DFT results

At the r²SCAN + spin-orbit coupling level, AgZn$_{2}$AlTe$_{4}$ (space group I$\bar{4}$2m) shows an intrinsic carrier concentration n$_{i}$ at T = 900 K of 2.9e+15 cm⁻³.
At the r²SCAN + spin-orbit coupling level, Ba$_{3}$In$_{2}$O$_{5}$Se (space group P4/mmm) (remark: The undoped crystal's own electrons and holes change the coefficient by 10 μV/K or more up to 10¹⁹ per cm³ at 900 K, and the second set's often at heavier doping and lower temperature too. Those values hang on the gap, and on giving electrons and holes the same relaxation time. r2SCAN usually makes a gap too narrow. HSE06 gives these bands a gap of 1.31 eV) shows an intrinsic carrier concentration n$_{i}$ at T = 600 K of 1.6e+16 cm⁻³ and an intrinsic carrier concentration n$_{i}$ at T = 900 K of 4e+17 cm⁻³.
At the r²SCAN + spin-orbit coupling level, Ag$_{2}$Te$_{2}$O$_{7}$ (space group Imma) (remark: The undoped crystal's own electrons and holes change the coefficient by 10 μV/K or more up to 10²¹ per cm³ at 300 K, up to 10²¹ at 600 K and up to 10²¹ at 900 K, and the second set's often at heavier doping and lower temperature too. Those values, of which some even have their sign reversed, hang on the overlap, and on giving electrons and holes the same relaxation time. r2SCAN can close a real gap. HSE06 gives these bands a gap of 0.65 eV; The holes are so heavy that they may hop rather than move in bands, which the calculation assumes) shows an intrinsic carrier concentration n$_{i}$ at T = 300 K of 1.3e+20 cm⁻³, an intrinsic carrier concentration n$_{i}$ at T = 600 K of 2.6e+20 cm⁻³ and an intrinsic carrier concentration n$_{i}$ at T = 900 K of 4e+20 cm⁻³.
According to r²SCAN + spin-orbit coupling, Ca$_{2}$MgSbN (space group P4/mmm) (remark: The undoped crystal's own electrons and holes change the coefficient by 10 μV/K or more up to 10¹⁹ per cm³ at 300 K, up to 10¹⁹ at 600 K and up to 10²⁰ at 900 K, and the second set's often at heavier doping and lower temperature too. Those values hang on the gap, and on giving electrons and holes the same relaxation time. r2SCAN usually makes a gap too narrow. HSE06 gives these bands a gap of 0.05 eV) has an intrinsic carrier concentration n$_{i}$ at T = 300 K of 2.3e+18 cm⁻³, an intrinsic carrier concentration n$_{i}$ at T = 600 K of 1e+19 cm⁻³ and an intrinsic carrier concentration n$_{i}$ at T = 900 K of 2.2e+19 cm⁻³.
At the HSE06 + spin-orbit coupling level, Ca$_{2}$Pd$_{2}$Ge (space group Fdd2) shows an intrinsic carrier concentration n$_{i}$ at T = 300 K of 2.1e+20 cm⁻³, an intrinsic carrier concentration n$_{i}$ at T = 600 K of 3e+20 cm⁻³ and an intrinsic carrier concentration n$_{i}$ at T = 900 K of 4.3e+20 cm⁻³.
According to r²SCAN + spin-orbit coupling, Ca$_{5}$Al$_{2}$P$_{6}$ (space group Pbam) (remark: The undoped crystal's own electrons and holes change the coefficient by 10 μV/K or more up to 10¹⁹ per cm³ at 900 K, and the second set's often at heavier doping and lower temperature too. Those values hang on the gap, and on giving electrons and holes the same relaxation time. r2SCAN usually makes a gap too narrow. HSE06 gives these bands a gap of 1.19 eV) has an intrinsic carrier concentration n$_{i}$ at T = 600 K of 5.2e+16 cm⁻³ and an intrinsic carrier concentration n$_{i}$ at T = 900 K of 1.2e+18 cm⁻³.
At the r²SCAN + spin-orbit coupling level, lanthanum aluminum germanide (space group I4$_{1}$md) (remark: The undoped crystal's own electrons and holes change the coefficient by 10 μV/K or more up to 10²⁰ per cm³ at 300 K, up to 10²¹ at 600 K and up to 10²¹ at 900 K, and the second set's often at heavier doping and lower temperature too. Those values, of which some even have their sign reversed, hang on the overlap, and on giving electrons and holes the same relaxation time. r2SCAN can close a real gap. HSE06 gives these bands no gap) shows an intrinsic carrier concentration n$_{i}$ at T = 300 K of 1e+20 cm⁻³, an intrinsic carrier concentration n$_{i}$ at T = 600 K of 2.1e+20 cm⁻³ and an intrinsic carrier concentration n$_{i}$ at T = 900 K of 3.8e+20 cm⁻³.
According to r²SCAN + spin-orbit coupling, β-SnSe (space group Cmcm) (remark: The undoped crystal's own electrons and holes change the coefficient by 10 μV/K or more up to 10¹⁸ per cm³ at 600 K and up to 10¹⁹ at 900 K, and the second set's often at heavier doping and lower temperature too. Those values hang on the gap, and on giving electrons and holes the same relaxation time. r2SCAN usually makes a gap too narrow. HSE06 gives these bands a gap of 0.45 eV) has an intrinsic carrier concentration n$_{i}$ at T = 300 K of 1.9e+16 cm⁻³, an intrinsic carrier concentration n$_{i}$ at T = 600 K of 1e+18 cm⁻³ and an intrinsic carrier concentration n$_{i}$ at T = 900 K of 5.9e+18 cm⁻³.
At the r²SCAN + spin-orbit coupling level, MgCu₂SiTe₃S (space group Cm) (remark: The undoped crystal's own electrons and holes change the coefficient by 10 μV/K or more up to 10¹⁸ per cm³ at 900 K, and the second set's often at heavier doping and lower temperature too. Those values hang on the gap, and on giving electrons and holes the same relaxation time. r2SCAN usually makes a gap too narrow. HSE06 gives these bands a gap of 1.62 eV) shows an intrinsic carrier concentration n$_{i}$ at T = 600 K of 8.2e+14 cm⁻³ and an intrinsic carrier concentration n$_{i}$ at T = 900 K of 8.3e+16 cm⁻³.
At the HSE06 + spin-orbit coupling level, InAl$_{2}$Sb$_{3}$ (space group Cc) shows an intrinsic carrier concentration n$_{i}$ at T = 900 K of 1.3e+16 cm⁻³.
At the HSE06 + spin-orbit coupling level, Li$_{2}$IrGa (space group F$\bar{4}$3m) shows an intrinsic carrier concentration n$_{i}$ at T = 300 K of 8.8e+21 cm⁻³, an intrinsic carrier concentration n$_{i}$ at T = 600 K of 8.9e+21 cm⁻³ and an intrinsic carrier concentration n$_{i}$ at T = 900 K of 8.9e+21 cm⁻³.
At the r²SCAN + spin-orbit coupling level, MgCd3O4 (space group P-43m) (remark: The undoped crystal's own electrons and holes change the coefficient by 10 μV/K or more up to 10¹⁸ per cm³ at 600 K and up to 10¹⁹ at 900 K, and the second set's often at heavier doping and lower temperature too. Those values, of which some even have their sign reversed, hang on the gap, and on giving electrons and holes the same relaxation time. r2SCAN usually makes a gap too narrow. HSE06 gives these bands a gap of 1.83 eV) shows an intrinsic carrier concentration n$_{i}$ at T = 600 K of 3e+16 cm⁻³ and an intrinsic carrier concentration n$_{i}$ at T = 900 K of 8.8e+17 cm⁻³.